First-principles data

Task: estimate the PBE+U result for tetragonal Cs$_2$K$_4$Mn$_2$O$_5$ [P4$_2$/mnm].
Answer: magnetic moment 0.00 μB per atom

Q: What does PBE+U give for Tl6CoO4 [P42/nmc]?
A: The magnetic moment is 0.27 μB per atom.